Computed values

Compound & System & Method & Mean Born effective charge of Zr [e] & Mean Born effective charge of O [e] & Mean Born effective charge of C [e] \\
\hline
monoclinic ZrO$_{2}$, space group P21/c, anion-doped with carbon (1.56% of anion sites) and containing 1.56% compensating oxygen vacancies & stress-free, Zr32CO62 cell & r²SCAN+rVV10 & 5.26 & -2.66 & -3.49 \\